Computed values

Q: What does TM give for zinc-blende BP in F-43m?
A: The calculated electronic band gap is 1.2 eV.
Experiment gives it a band gap of 2.0 eV (adamantine, 300 K).

Task: estimate the HSE06 result for InScO3 in R3c (on the lattice of YScO3).
Answer: calculated electronic band gap 4.0 eV

Task: estimate the r2SCAN-L result for Ta3MoGeP3 in Amm2.
Answer: average DOS within approximately ±0.2 eV of the Fermi level 0.243 states/eV per atom

Task: estimate the r2SCAN result for ordered CdPbP1.5Sb0.5 in C2 (remark: without LO-TO splitting).
Answer: highest-frequency Γ mode without LO–TO splitting 291 1/cm

Task: estimate the LDA result for Cu4AlGaS6 in Cm.
Answer: average DOS within approximately ±0.4 eV of the Fermi level 0.509 states/eV per atom

Q: What does r2SCAN0 give for ordered SrAgP0.5As0.5 in P-6m2 (4 GPa)?
A: The calculated electronic band gap is 1.6 eV.

Q: What does r2SCAN+SOC give for Mo4W3Al in Pmmm?
A: The cell volume per atom is 16 Å3/atom.

Task: estimate the SevenNet-l3i5 (machine-learned potential) result for ScZrIr2 in Fm-3m.
Answer: formation energy -0.9 eV atom⁻¹

Task: estimate the HSE06 result for KBa2SbO in P4/mmm.
Answer: formation energy -1.6 eV atom⁻¹

Task: estimate the HSE06 result for Sc2ZrGaC in P4/mmm (at the lattice parameters of Sc2TiGaC).
Answer: calculated electronic band gap 0.0 eV

Q: What does r2SCAN give for Sc4Al3N7 in R-3m (remark: without LO-TO splitting)?
A: The highest-frequency Γ mode without LO–TO splitting is 761 1/cm.

Q: What does r2SCAN give for Ti3ZnGa3Ge2 in P-62m?
A: The bulk resistivity at room temperature is 79 μΩ-cm.